crystal & symmetry & method & remark & result \\
\hline
(321) La₃Cu₃Bi₄ surface & I-43d & r²SCAN & may be polar & specific surface energy 0.97 J m-2 \\
ScZrCN & R3m & r²SCAN & - & mass density 5.45 g/cm³; energy relative to the most stable decomposition products 108 meV/atom; cohesive energy 7.01 eV/atom; Fermi-level density of states 0.08 per eV per atom \\
Ca₆Sn₂NH & Fm-3m & HSE & - & calculated electronic band gap 0.99 eV \\
AlTeI & Pnma & r2SCAN+rVV10 & - & volume 36.7 Å³/atom \\